First-principles data

Crystal & Symmetry & Theory & net spin moment [μB/atom] \\
\hline
NbFeCoSi & F-43m & DFT-HSE06 & 0.50 \\